Calculated properties

- silicon (Si) in R3̄m: SOGGA DOS near E_F (about ±0.2 eV) 0.420 states/eV per atom
- Ru3Ni in Imm2: LDA DOS near E_F (about ±0.2 eV) 1.087 states/eV per atom, mean Fermi speed 3.345 10⁵ m/s
- Sc4AgNi2Li in R-3m: BLYP DOS near E_F (about ±0.2 eV) 0.753 states/eV per atom
- Sc2TeSe in P4/mmm: HSE06 DOS near E_F (about ±0.2 eV) 0.490 states/eV per atom, mean Fermi speed 7.477 10⁵ m/s